First-principles data

[DFT-r2SCAN] MnRuSn (P4/nmm): max. atomic moment = 3.89 Bohr magnetons, magnetic polarization J = 0.00 T, magnitude of the spin polarisation P at the Fermi energy = 0.00 %, magnetic energy difference ΔE = E_other − E_FM (lowest-energy other order) = -203 meV per magnetic atom